Simulation summary

When an atomically thin sheet of ordered WS1.5Se0.5 in P2/m (1 layer) is calculated with GLLB-SC, the harmonic mean of the directional hole effective masses is 0.430 m0.
We ran GGA-PBE on the (10-10) surface of wurtzite InSb in P63mc (4.0 Å film) (remark: doubtful: it includes the strain energy of another functional's geometry) and found that its surface formation energy is 0.30 J/m^2.
We ran r²SCAN on FeZr2 (101) in I4/mcm (8.3 Å film) and found that its ⟨dNN⟩ is 2.527 Å, its slab thickness between the outermost nuclei is 6.870 Å and its shortest interatomic contact is 2.472 Å.
When a neutral Ge vacancy in NbGe2 in P3212 (27-atom cell) is calculated with GGA-PBEsol, the average outward displacement of the defect's nearest neighbors is -0.032 Å and the maximum host-atom displacement is 0.168 Å.
We ran r²SCAN on an atomically thin sheet of PtTaS3Se in Pm (1 layer) and found that its calculated electronic band gap is 0.00 eV.
When Al2Ga2P3N in Fmm2 is calculated with HSE06@PBE, the calculated electronic band gap is 1.88 eV.
When a (110) film of TiO2 (about 10 Å thick, with Se for the outermost O) is calculated with GGA-PBE, the WF is 5.46 eV.
We ran SevenNet-0 (machine-learned potential) on a neutral missing Ge atom (site 1 of 6) in SnSi5Ge6 in P3m1 (36-atom cell, from the pure elements) and found that its formation energy E_f is 1.77 eV.
When Si incorporated on the As sublattice in Na3AsSe3 in P213 (1 in 4) is calculated with PBE+D3, the M_tot per cell is 1 Bohr magnetons and the maximum atom-resolved spin moment is 0.443 Bohr magnetons.
When B incorporated on the N sublattice (site 3 of 3) in Zr5HfN6 in P-6m2 (16.7% B) is calculated with r²SCAN, the lattice constant a is 3.214 Å, the c lattice constant is 16.61 Å, the ⟨d⟩ from the doped site to its 6 NNs is 2.336 Å and the volumetric strain based on volume per atom is 3.416 %.
When AlTa in Cmmm is calculated with GGA-PBE, the atomic volume is 16.8 Å3/atom.
When hafnium dioxide (100) in Pca21 (10.4 Å film) is calculated with RPBE (remark: doubtful: it includes the strain energy of another functional's geometry), the surface formation energy is 0.82 J/m^2.